Calculated properties

According to r2SCAN, PaAl2 (space group P63/mmc) has a mass density of 8.09 g cm⁻³, a signed distance to the hull of all other phases (positive above) of -76 meV per atom, a cohesive energy Ec of 4.86 eV/atom and a N(EF) of 0.99 per eV per atom.

At the r2SCAN level, Pd₆MoTh (space group P6₃/mmc) shows a mass density of 11.94 g cm⁻³, a cohesive energy Ec of 4.96 eV/atom and a N(EF) of 0.451 per eV per atom.

At the r2SCAN level, SnNi₂Hf₂ (space group Ama2) shows a mass density of 11.07 g cm⁻³, a cohesive energy Ec of 5.54 eV/atom and a N(EF) of 0.426 per eV per atom.

According to r2SCAN, Co₃NiCu₂S₈ (space group R3m) has a mass density of 4.88 g cm⁻³, a signed distance to the hull of all other phases (positive above) of 75 meV per atom, a cohesive energy Ec of 4.02 eV/atom and a N(EF) of 0.52 per eV per atom.